Simulation summary

1. MgSnO3 (R32): r²SCAN (remark: doubtful) hole effective mass (harmonic mean over directions) 2.190 m0
2. SnBe4SSe4 (Imm2): PBE+SOC (remark: doubtful: it includes the strain energy of another functional's geometry) formation enthalpy -0.6 eV atom⁻¹
3. ZnO (F-43m): HSE06@PBE calculated energy band gap 2.4 eV; vs lab value: band gap 3.27 eV (zinc blende)
4. Al3 Ga1 N4 (P4̄3m, No. 215), -1.6% biaxial strain in the (001) plane: PBE+D3 me* 0.42 m0